At the r2SCAN+rVV10 shifted to the HSE06 gap level, K2TlAsBr6 [#146] shows an ordinary index no at 589 nm (E ⊥ c) of 2.50 and a refractive index for 589 nm light polarised parallel to the c-axis of 2.43.
At the r2SCAN+rVV10 shifted to the HSE06 gap level, Tl2ScGaCl6 [#148] shows an ordinary index no at 589 nm (E ⊥ c) of 2.11 and a refractive index for 589 nm light polarised parallel to the c-axis of 2.07.